Calculated properties

crystal & symmetry & case & theory & remark & result \\
\hline
Cd5Se2Te3 & No. 12 & - & PET-OMAD-S (machine-learned potential) & - & enthalpy of formation -0.33 eV atom⁻¹ \\
AsP3 & No. 8 & - & PET-OMat-S (machine-learned potential) & doubtful: it includes the strain energy of another functional's geometry & enthalpy of formation 0.04 eV atom⁻¹ \\
hafnium zirconium nitride (Hf3Zr2N5) & No. 166 & - & PET-OMat-S (machine-learned potential) & without LO-TO splitting & highest Γ-point phonon frequency 503 cm^-1 \\
TaSiC2 & P63mc & +2.25% biaxial strain in the (0001) plane & PBEsol & - & density of states within about 0.2 eV of the Fermi energy 0.340 states/eV per atom; total energy per atom referenced to zero strain 14.82 meV atom⁻¹; average in-plane stress (tensile positive) 9.013 GPa \\